Calculated properties

gaseous SbCl3(NMe3), name: trichloro(trimethylamine)antimony / ωB97M-V//ωB97X-D3(BJ) / N 2p character of the orbital vacated on vertical ionization 33 % / Cl 3p character of the orbital vacated on vertical ionization 24 % / Sb 5s character of the orbital vacated on vertical ionization 13 % / Sb 5p character of the orbital vacated on vertical ionization 13 % / H 1s character of the orbital vacated on vertical ionization 9 % / r.m.s. radius of the orbital that loses an electron on vertical ionisation 2.5 Å
gaseous P(NEt2)2(OH), name: bis(diethylamino)(hydroxy)phosphine / ωB97M-V//ωB97X-D3(BJ) / N 2p character of the orbital vacated on vertical ionization 53 % / P 3p character of the orbital vacated on vertical ionization 17 % / C 2p character of the orbital vacated on vertical ionization 9 % / P 3s character of the orbital vacated on vertical ionization 8 % / H 1s character of the orbital vacated on vertical ionization 5 % / r.m.s. radius of the orbital that loses an electron on vertical ionisation 1.9 Å
gaseous YCl2(NMe2), name: dichloro(dimethylamido)yttrium / ωB97M-V//ωB97X-D3(BJ) / N 2p character of the orbital vacated on vertical ionization 68 % / H 1s character of the orbital vacated on vertical ionization 17 % / Y 4d character of the orbital vacated on vertical ionization 8 % / r.m.s. radius of the orbital that loses an electron on vertical ionisation 1.5 Å
gaseous AlCl2(iPr-amd), name: dichloro(N,N'-diisopropylacetamidinato)aluminium / ωB97M-V//ωB97X-D3(BJ) / N 2p character of the orbital vacated on vertical ionization 84 % / C 2p character of the orbital vacated on vertical ionization 9 % / r.m.s. radius of the orbital that loses an electron on vertical ionisation 1.9 Å
gaseous Cu(nacnac)(CNMe), name: (N,N'-dimethyl-2,4-pentanediiminato)(methyl isocyanide)copper / ωB97M-V//ωB97X-D3(BJ) / N 2p character of the orbital vacated on vertical ionization 47 % / C 2p character of the orbital vacated on vertical ionization 44 % / H 1s character of the orbital vacated on vertical ionization 6 % / r.m.s. radius of the orbital that loses an electron on vertical ionisation 2.1 Å